DFT results

DFT-PBEsol predicts that VW2 (space group Fmmm) ((001) plane strained biaxially by +0.8%) has an electronic density of states near the Fermi level (within about 0.2 eV) of 0.550 states/eV per atom, an avg. Fermi velocity vF of 6.275 10⁵ m/s, a strain energy per atom of 2.811 meV per atom and a mean in-plane stress (negative in compression) of 3.675 GPa.

DFT (r2SCAN) gives a 2D form of GeIn2Te4 (under an in-plane biaxial strain of +0.75%) an electronic density of states near the Fermi level (within about 0.2 eV) of 0.192 states/eV per atom, a strain energy per atom of 0.891 meV per atom and an average in-plane stress (tensile positive) of 0.820 N/m.

DFT-PBE predicts that MnTe (space group P63/mmc) (remark: doubtful) has an electronic density of states near the Fermi level (within about 0.2 eV) of 0.343 states/eV per atom.

rev-vdW-DF2 gives Ge2VSbTe5 (space group P3m1) ((0001) plane strained biaxially by +0.8%) an electronic density of states near the Fermi level (within about 0.2 eV) of 0.441 states/eV per atom, a spin polarization ratio near the Fermi energy of 89.61 %, a largest on-site spin moment of 2.113 Bohr magnetons, a strain energy per atom of 0.836 meV per atom and a mean in-plane stress (negative in compression) of 0.646 GPa.

DFT-PBE gives a 2D form of Ta2PdS6 (under an in-plane biaxial strain of +0.5%) an electronic density of states near the Fermi level (within about 0.2 eV) of 0.115 states/eV per atom, a strain energy per atom of 0.550 meV per atom and an average in-plane stress (tensile positive) of 0.592 N/m.

rev-vdW-DF2 predicts that MgGe2TiTe5 (space group P3m1) has an electronic density of states near the Fermi level (within about 0.2 eV) of 0.411 states/eV per atom, a spin polarization ratio near the Fermi energy of 31.83 % and a largest on-site spin moment of 0.245 Bohr magnetons.

DFT-PBE gives TiRu2Al (space group P4/mmm) an electronic density of states near the Fermi level (within about 0.2 eV) of 0.618 states/eV per atom and an avg. Fermi velocity vF of 3.892 10⁵ m/s.

DFT-PBE predicts that Ta2N (space group I41/amd) has an electronic density of states near the Fermi level (within about 0.2 eV) of 0.395 states/eV per atom.

DFT-PBE gives B2 CoFe an electronic density of states near the Fermi level (within about 0.2 eV) of 0.646 states/eV per atom, an avg. Fermi velocity vF of 4.163 10⁵ m/s, a spin polarization ratio near the Fermi energy of -52.71 % and a largest on-site spin moment of 2.821 Bohr magnetons. Measurements on CoFe (Pm-3m) find an ordered moment of 2.8 μB (for Fe, ordered alloy, approximate, neutron diffraction and magnetization).

PBE+D3(BJ) predicts that Sc2Bi2Te3 (space group R-3m) has an electronic density of states near the Fermi level (within about 0.2 eV) of 0.300 states/eV per atom.

DFT-PBE predicts that PdPt3SiGe3 (space group Pm) has an electronic density of states near the Fermi level (within about 0.2 eV) of 0.270 states/eV per atom.

DFT (LDA) predicts that TiReTe4 (space group P-6m2) (0.5 GPa) has an electronic density of states near the Fermi level (within about 0.2 eV) of 0.713 states/eV per atom and a largest on-site spin moment of 0.002 Bohr magnetons.

vdW-DF-C09 gives AuNiBi2 (space group P-3m1) an electronic density of states near the Fermi level (within about 0.2 eV) of 0.483 states/eV per atom, an avg. Fermi velocity vF of 6.008 10⁵ m/s, a shear modulus (VRH average) of 27.01 GPa, an E_Hill of 73.91 GPa, an elastic modulus C11 of 126.4 GPa and an elastic modulus C12 of 80.03 GPa.

DFT (LDA) gives Ti3S4Te2 (space group P-3m1) an electronic density of states near the Fermi level (within about 0.2 eV) of 0.435 states/eV per atom.

DFT (LDA) gives ScBiFe2O6 (space group R3) ((0001) in-plane biaxial strain of -4.5%, no out-of-plane cell relaxation) an electronic density of states near the Fermi level (within about 0.2 eV) of 0.600 states/eV per atom, a spin polarization ratio near the Fermi energy of -85.16 %, a largest on-site spin moment of 0.890 Bohr magnetons, a strain energy per atom of 37.75 meV per atom and a mean in-plane stress (negative in compression) of -18.12 GPa.

LAK predicts that ordered InP0.5Sb0.5 (space group R-3m) ((0001) plane strained biaxially by +2%) has an electronic density of states near the Fermi level (within about 0.2 eV) of 0.445 states/eV per atom and an avg. Fermi velocity vF of 7.657 10⁵ m/s.